vdW-DF predicts that Zn₃MgSe₄ (Cm) has a m_e* of 0.13 m0.